At the r2SCAN+rVV10 level, a freestanding HfO2 membrane with (001) faces and 6 cation layers, derived from the tetragonal P42/nmc polymorph (indices based on a 3.6 × 3.6 × 5.2 Å unit cell, Cl substituted for 1 O per 25 Å² on each face, 2 Cl per O removed) (remark: not checked against measurements; it may have no barrier to the lower form; only metastable) shows a Δd_1,2/d_bulk (cation layers counted from the surface, average of both surfaces) of -4.1 %, a Δd_2,3/d_bulk (cation layers counted from the surface, average of both surfaces) of 0.5 % and a Δd_3,4/d_bulk (cation layers counted from the surface, average of both surfaces) of -1.0 %.

At the DD-PBE0 level, Cl on O's site in amorphous Ga-Zn oxide (Ga:Zn = 2:1) (at an O site originally bonded to Ga at 1.82 Å, Ga at 1.84 Å, Zn at 1.95 Å) (remark: a learned potential made the glass; not checked against measurements; one site in one model) shows a reaction energy Er for occupying the vacant O site from ½Cl2 (charge state going from 0 to +1, electron chemical potential at the CBM, negative if downhill) of -0.76 eV and a reaction energy Er for occupying the vacant O site from ½Cl2 (charge state going from +2 to +1, electron chemical potential at the CBM, negative if downhill) of -2.93 eV.

According to RPBE on r2SCAN geometries, substitutional Sc in cubic Ir (iridium) (No. 225) (remark: not checked against measurements) has a solution energy of Sc relative to bulk Sc of -2.20 eV.

At the HSE06-D3//r2SCAN+rVV10 level, SiMe3Cl adsorbed on hydroxylated tetragonal SrTiO3(001), SrO-ended, with 3.3 OH that bridge two Sr and 3.3 lattice OH per nm² (adsorbed as the whole molecule, 0.83 per square nanometre) (remark: not checked against measurements; the real surface's reconstruction is left out; the surface is metastable, as it has a lower form; at best metastable, as a reacted form is lower in r2SCAN+rVV10) shows an adsorption energy E_ads (negative = exothermic) of -0.75 eV.